the vapor-phase conversion of Al(C2H5)3 and SiH2Cl2 into Al(C2H5)2Cl and SiH2ClCH2CH3 by exchange of ligands was studied in ωB97X-D3(BJ), where its Al–C bond distance (reacting bond, first reactant) equals 1.96 Å, its MBO of the reacting Al–C bond in reactant 1 equals 1.03, its Hirshfeld partial charge on the Al atom of the first reactant equals 0.57 e, its separation between the Si and Cl atoms of the second reactant's reacting bond equals 2.04 Å, its Mayer's bond order for the reacting silicon-chlorine bond in the second-listed reactant equals 1.18 and its silicon partial charge in reactant 2 (Hirshfeld scheme) equals 0.35 e.